When Be3HgZn3S7 in R3m is calculated with OFR2, the calculated band-gap energy is 1.49 eV.
We ran SOGGA on MnFe4Ni15 in P4/mmm and found that its calculated band-gap energy is 0.00 eV.
We ran HSE03 on S in P21/c (-1.2% biaxial strain in the (100) plane) and found that its calculated band-gap energy is 3.04 eV. In experiments on unstrained S (Fddd), the band gap is 2.65 eV (298 K).
When Li4Zn3 in R-3m (input structure in space group R-3m) is calculated with PBEsol, the calculated band-gap energy is 0.00 eV.
When Tl2SnF2Cl4 in C2/m (-1% biaxial strain in the (001) plane) is calculated with r2SCAN+rVV10, the calculated band-gap energy is 3.24 eV.
When a sheet of CrAsS4 is calculated with LDA, the calculated band-gap energy is 0.00 eV.
When anatase (TiO2) is calculated with optB88-vdW, the calculated band-gap energy is 2.01 eV. As measured, TiO2 (I41/amd) has a band gap of 3.2 eV (anatase, bulk).
When NbRuFeIn in F-43m (+1.5% biaxial strain in the (001) plane) is calculated with HSE06, the calculated band-gap energy is 0.86 eV.
We ran HSE06+D3 on CSe2 in Pbcn (at 2 GPa) and found that its calculated band-gap energy is 2.33 eV.
We ran DSH on SeS in P1 ((001) biaxial strain, ε_∥ = +3%, ε_⊥ = 0) and found that its calculated band-gap energy is 3.38 eV.
We ran HSE06 on YRu2P2 in P4/nmm and found that its calculated band-gap energy is 0.00 eV.
We ran mBEEF on 1T-Lu2CCl2 in P-3m1 and found that its calculated band-gap energy is 1.32 eV.